DFT results

| Compound | Case | Functional | Remark | Result |
|---|---|---|---|---|
| one additional Ar atom incorporated in an amorphous Ti35Si22N43 matrix | in one cell, at the most stable site, with nearby atoms Ti 2.62, N 2.65, Si 2.72, N 2.75, N 2.77, Ti 2.99, Ti 3.00, N 3.01, Ti 3.10, Ti 3.26 Å away, without zero-point energy | PBEsol on rescaled r2SCAN geometries | not checked against measurements; a most stable site has a host atom moved to another place, and a lower one may have been missed; a learned potential made the glass | solution energy at the most stable site per atom, relative to Ar gas 2.82 eV |
| one additional F atom incorporated in an amorphous Ta75Si25 matrix | in one cell, at the most stable site, with nearby atoms Ta 2.09, Ta 2.17, Ta 2.21, Ta 2.22 Å away, without zero-point energy | PBEsol on rescaled r2SCAN geometries | not checked against measurements; a learned potential made the glass | solution energy per atom at the energetically most favourable site, relative to F2(g) -2.08 eV |
| one additional H atom incorporated in an amorphous Ta50C25N25 matrix | in one cell, at the most stable site, with nearby atoms Ta 1.95, Ta 1.96, C 2.51 Å away, without zero-point energy | RPBE on rescaled r2SCAN geometries | not checked against measurements; a learned potential made the glass | solution energy per atom at the energetically most favourable site, relative to H2(g) -0.14 eV |
| one additional F atom incorporated in an amorphous WSi2 matrix | in one cell, at the most stable site, with nearby atoms Si 1.65, Si 2.71, Si 2.72 Å away, without zero-point energy | DFT-r2SCAN | not checked against measurements; a most stable site has a host atom moved to another place, and a lower one may have been missed; a learned potential made the glass | solution energy per atom at the energetically most favourable site, relative to F2(g) -3.45 eV |
| one additional H atom incorporated in an amorphous Ta4N matrix | in one cell, at the most stable site, with nearby atoms Ta 1.96, Ta 2.00, Ta 2.05, Ta 2.06 Å away, without zero-point energy | DFT-r2SCAN | not checked against measurements; a learned potential made the glass | solution energy per atom at the energetically most favourable site, relative to H2(g) -0.61 eV |
| one additional Br atom incorporated in an amorphous Ta2N matrix | mean over cells, without zero-point energy | DFT-r2SCAN | not checked against measurements; a cell of the glass isn't fully settled; a most stable site has a host atom moved to another place, and a lower one may have been missed; a site's energy may be too low, if the glass itself settled; a learned potential made the glass | solution energy per atom at the energetically most favourable site, relative to Br2(g) 0.15 eV |
| an extra O atom in amorphous W4N | in one cell, at the most stable site, with nearby atoms W 1.99, W 2.02, W 2.08, W 2.11 Å away, without zero-point energy | RPBE on rescaled r2SCAN geometries | not checked against measurements; a site's energy may be too low, if the glass itself settled; a most stable site has a host atom moved to another place, and a lower one may have been missed; a learned potential made the glass | lowest site solution energy per atom referenced to gaseous O2 in its triplet state -2.11 eV |
| one additional C atom incorporated in an amorphous Ir45Ta55 matrix | in one cell, at the most stable site, with nearby atoms Ta 2.09, Ta 2.11, Ta 2.16, Ta 2.20, Ta 2.27, Ta 2.34 Å away, without zero-point energy | DFT-r2SCAN | not checked against measurements; a learned potential made the glass | solution energy per solute atom at the energetically preferred site, with respect to diamond -0.91 eV |
| one additional C atom incorporated in an amorphous Al60Ti40 matrix | mean over cells, without zero-point energy | DFT-r2SCAN | not checked against measurements; a learned potential made the glass | solution energy per solute atom at the energetically preferred site, with respect to diamond -1.18 eV |
| one additional B atom incorporated in an amorphous WN matrix | in one cell, at the most stable site, with nearby atoms N 1.45, N 1.47, N 1.48, W 2.50, W 2.69, W 2.82, W 2.92 Å away, without zero-point energy | PBEsol on rescaled r2SCAN geometries | not checked against measurements; a most stable site has a host atom moved to another place, and a lower one may have been missed; a learned potential made the glass | minimum solution energy over sites, per atom, relative to α-rhombohedral B -1.76 eV |
| one additional S atom incorporated in an amorphous Ti37Al27C36 matrix | in one cell, at the most stable site, with nearby atoms Al 2.29, Ti 2.32, Ti 2.42, Ti 2.48, Ti 2.52, Ti 2.84 Å away, without zero-point energy | PBEsol on rescaled r2SCAN geometries | not checked against measurements; the glass itself settled at a site, which makes this unsure; a most stable site has a host atom moved to another place, and a lower one may have been missed; a learned potential made the glass | lowest site solution energy per atom referenced to gaseous S2 in its triplet state -2.14 eV |
| one additional Br atom incorporated in an amorphous TaN matrix | in one cell, at the most stable site, with nearby atoms Ta 2.67, Ta 2.70, N 2.74, Ta 2.88, Ta 2.88, N 2.94, Ta 3.02 Å away, without zero-point energy | PBEsol on rescaled r2SCAN geometries | not checked against measurements; a cell of the glass isn't fully settled; a most stable site has a host atom moved to another place, and a lower one may have been missed; a learned potential made the glass | solution energy per atom at the energetically most favourable site, relative to Br2(g) 0.80 eV |